Au-for-Zr substitution in amorphous Zr41Si11N48, arithmetic mean over sites by DFT-r2SCAN (remark: not checked against measurements; a learned potential made the glass; some hops don't start from their lowest state; sites were chosen for an easy hop of the host's atom) => barrier to hop into a neighbouring Zr vacancy 0.33 eV